Computed values

| Compound | Space group | System | Theory | Remark | Surface energy [J/m2] |
|---|---|---|---|---|---|
| Ag3Te2 | P-421m, #113 | (101) surface plane, 8.3 Å film | AM05 | doubtful: it includes the strain energy of another functional's geometry | 0.3 |
| Ga2In2La3 | C2/m, #12 | (010) surface plane, 10.4 Å film | BLYP | doubtful: it includes the strain energy of another functional's geometry | 0.7 |
| ordered Mg0.25Cd0.75Se0.25Te0.75 | P3m1, #156 | (11-20) surface plane, 6.8 Å film | DFT-HSE06 | - | 0.3 |
| L12 InPt3 | Pm-3m, #221 | (111) surface plane, 6.9 Å film | DFT-r2SCAN | - | 1.4 |
| ordered TaW0.5Mo0.5 | P4mm, #99 | (110) surface plane, 9.0 Å film | DFT-r2SCAN | - | 3.0 |
| O4TiW | P21212, #18 | (100) surface plane, 7.0 Å film | SOGGA | doubtful: it includes the strain energy of another functional's geometry | 1.4 |
| Hf4GeC2Bi | P-6m2 | (11-20) surface, 5.0 Å film | AM05 | doubtful: it includes the strain energy of another functional's geometry | 2.1 |
| Mo4GaGeC2 | P-6m2 | (11-20) surface, 7.7 Å film | DFT-PBEsol | - | 2.4 |
| AgAl2Ti | I-4m2, #119 | (100) surface plane, 3.9 Å film | PBEsol+SOC | - | 1.8 |
| AuCaLaPd | F-43m, #216 | (110) surface plane, 5.1 Å film | DFT-HSE06 | doubtful: it includes the strain energy of another functional's geometry | 0.7 |
| Pd6Sb2Si | P-62m, #189 | (10-10) surface plane, 18.1 Å film | DFT-HSE06 | doubtful: it includes the strain energy of another functional's geometry | 0.8 |
| HfPdCuIn | F-43m | (110) surface, 11.3 Å film | TM | doubtful: it includes the strain energy of another functional's geometry | 1.9 |